DFT results

r2SCAN run on Ba7Cu3H17 (space group P31c) finished: bulk over shear modulus = 1.99, longitudinal sound speed = 3.54 km/s, transverse sound speed = 1.94 km/s, mean sound speed = 2.17 km/s, Debye temperature = 253 K, minimum lattice thermal conductivity = 0.64 W/(m K)
r2SCAN run on CsB9H14 (cesium tetradecahydrononaborate) (space group P-1) finished: bulk over shear modulus = 2.46, longitudinal sound speed = 2.83 km/s, transverse sound speed = 1.46 km/s, mean sound speed = 1.63 km/s, Debye temperature = 225 K, minimum lattice thermal conductivity = 0.69 W/(m K)
r2SCAN run on Ta3NbGe2C2 (space group P3m1) (remark: metallic, and in good metals electrons carry most of the heat) finished: bulk over shear modulus = 1.96, longitudinal sound speed = 5.60 km/s, transverse sound speed = 3.09 km/s, mean sound speed = 3.44 km/s, Debye temperature = 423 K, minimum lattice thermal conductivity = 1.1 W/(m K)
r²SCAN+rVV10 run on C12H10N2O5Pb (space group Cc) finished: bulk over shear modulus = 2.76, longitudinal sound speed = 3.50 km/s, transverse sound speed = 1.73 km/s, mean sound speed = 1.94 km/s, Debye temperature = 263 K, minimum lattice thermal conductivity = 0.80 W/(m K)
r2SCAN run on Pd8Ge2Te (space group C2/m) (remark: metallic, and in good metals electrons carry most of the heat) finished: bulk over shear modulus = 3.83, longitudinal sound speed = 4.22 km/s, transverse sound speed = 1.86 km/s, mean sound speed = 2.10 km/s, Debye temperature = 248 K, minimum lattice thermal conductivity = 0.70 W/(m K)
r2SCAN run on Zr3NiPtAuZn3 (space group P-6) (remark: metallic, and in good metals electrons carry most of the heat) finished: bulk over shear modulus = 2.55, longitudinal sound speed = 4.73 km/s, transverse sound speed = 2.40 km/s, mean sound speed = 2.69 km/s, Debye temperature = 312 K, minimum lattice thermal conductivity = 0.80 W/(m K)
r²SCAN+rVV10 run on TiNbS4 (space group C2/m) (remark: metallic, and in good metals electrons carry most of the heat) finished: bulk over shear modulus = 1.37, longitudinal sound speed = 4.84 km/s, transverse sound speed = 2.95 km/s, mean sound speed = 3.25 km/s, Debye temperature = 361 K, minimum lattice thermal conductivity = 0.83 W/(m K)
r2SCAN run on leningradite PbCu3V2O8Cl2 finished: bulk over shear modulus = 2.48, longitudinal sound speed = 5.32 km/s, transverse sound speed = 2.73 km/s, mean sound speed = 3.05 km/s, Debye temperature = 373 K, minimum lattice thermal conductivity = 1.0 W/(m K)
r2SCAN run on TlC4O2F2 (space group P-1) finished: bulk over shear modulus = 2.78, longitudinal sound speed = 2.65 km/s, transverse sound speed = 1.31 km/s, mean sound speed = 1.47 km/s, Debye temperature = 184 K, minimum lattice thermal conductivity = 0.52 W/(m K)
r2SCAN run on NaGaGe2O6 pyroxene finished: bulk over shear modulus = 1.87, longitudinal sound speed = 5.91 km/s, transverse sound speed = 3.30 km/s, mean sound speed = 3.68 km/s, Debye temperature = 486 K, minimum lattice thermal conductivity = 1.4 W/(m K)
r2SCAN run on MnRh4Ge2 (space group R-3m) (remark: metallic, and in good metals electrons carry most of the heat) finished: bulk over shear modulus = 2.46, longitudinal sound speed = 5.54 km/s, transverse sound speed = 2.85 km/s, mean sound speed = 3.19 km/s, Debye temperature = 389 K, minimum lattice thermal conductivity = 1.1 W/(m K)
r2SCAN run on LiZnP (lithium zinc phosphide) (space group F-43m) finished: bulk over shear modulus = 1.22, longitudinal sound speed = 6.29 km/s, transverse sound speed = 3.94 km/s, mean sound speed = 4.33 km/s, Debye temperature = 518 K, minimum lattice thermal conductivity = 1.3 W/(m K)
r2SCAN run on SrInGa (space group C2/m) (remark: metallic, and in good metals electrons carry most of the heat) finished: bulk over shear modulus = 1.59, longitudinal sound speed = 3.74 km/s, transverse sound speed = 2.19 km/s, mean sound speed = 2.42 km/s, Debye temperature = 242 K, minimum lattice thermal conductivity = 0.51 W/(m K)
r2SCAN run on LaPd2Zn3 (space group P6/mmm) (remark: metallic, and in good metals electrons carry most of the heat) finished: bulk over shear modulus = 3.11, longitudinal sound speed = 4.22 km/s, transverse sound speed = 2.00 km/s, mean sound speed = 2.25 km/s, Debye temperature = 255 K, minimum lattice thermal conductivity = 0.66 W/(m K)
r2SCAN run on swedenborgite (NaBe4SbO7) finished: bulk over shear modulus = 1.57, longitudinal sound speed = 9.25 km/s, transverse sound speed = 5.43 km/s, mean sound speed = 6.02 km/s, Debye temperature = 871 K, minimum lattice thermal conductivity = 2.6 W/(m K)
r2SCAN run on Ba2Cu3VS6 (space group C2/c) finished: bulk over shear modulus = 2.39, longitudinal sound speed = 3.82 km/s, transverse sound speed = 1.98 km/s, mean sound speed = 2.22 km/s, Debye temperature = 236 K, minimum lattice thermal conductivity = 0.55 W/(m K)